Computed values

Calculations on a germanium–titanium defect pair (Ge_Al–Ti_Al) in aluminium nitride (charge -1, spin 1/2, about Cs symmetry, nucleus: Al with 4 N at 1.80 to 1.91 Å, 3.05 Å from the atom with the most spin, mean of 2 alike) with r2SCAN on HSE06 geometries (remark: the isotropic part lacks core polarization) yield an isotropic ²⁷Al HFCC of -1.33 MHz and an axial part b of the aluminum-27 hyperfine interaction (A∥ = A_iso + 2b) of 0.52 MHz.